cubic rubidium bromide (RbBr) (Fm-3m), in the KBr lattice by DFT (LDA) -> computed smallest direct gap 4.111 eV [expt.: unstrained RbBr (NaCl structure, Fm-3m): band gap = 7.2 eV]
wurtzite CdS (P63mc), +1% biaxial strain in the (0001) plane by HSE06@PBE -> computed smallest direct gap 1.968 eV [expt.: unstrained CdS (P63mc): band gap = 2.4 eV (295 K)]
rhombohedral ordered GeSe0.5Te0.5 (R-3m) by PBE0 -> computed smallest direct gap 0.882 eV
orthorhombic LiAlTi2O6 (Pmm2) by DFT-PBE -> computed smallest direct gap 3.214 eV
trigonal Mg3O2S (P-3m1) by HSEsol -> computed smallest direct gap 1.468 eV
trigonal ordered Mg2Ge0.5Sn0.5O4 (P3m1) by HSE06@PBE -> computed smallest direct gap 4.244 eV
orthorhombic SnSi2O6 (C222) by PBE0@PBE -> computed smallest direct gap 5.919 eV
W3MoO12 (Amm2), -1.2% uniaxial strain along [010] by DFT (r2SCAN) -> computed smallest direct gap 0.675 eV
gamma-tungsten trioxide, +0.8% [001] uniaxial strain by HSE06@PBE (remark: doubtful: the cells may differ in a second way, such as a distortion that only some of them made, so their differences needn't come from the stated change) -> computed smallest direct gap 2.736 eV [expt.: unstrained WO3 (P21/c): smallest direct gap = 3.5 eV (direct optical gap, photoelectrochemical)]
rhombohedral ordered Al0.6In0.4N (R-3m) by HSEsol -> computed smallest direct gap 3.307 eV
In5GaSe5S (P3m1), -1.5% uniaxial strain along [1-100] by PBE+D3 -> computed smallest direct gap 0.351 eV
LuScSi2O7 (C2), -1.6% biaxial strain in the (010) plane by DFT-PBE -> computed smallest direct gap 4.708 eV
rhombohedral lithium scandium tetrafluoride (LiScF4) (R-3m) by DFT (LDA) -> computed smallest direct gap 6.007 eV
rhombohedral ordered Mg0.25Cd0.75S0.75Se0.25 (R3m) by DFT-PBE -> computed smallest direct gap 0.970 eV
tetragonal NaAgTe (P4/nmm) by r²SCANh -> computed smallest direct gap 1.452 eV
alpha-Hg3S2Cl2, under 2 GPa by DFT (r2SCAN) -> computed smallest direct gap 2.475 eV [expt.: Hg3S2Cl2 (I213) at ambient pressure: optical gap = 3.2 eV]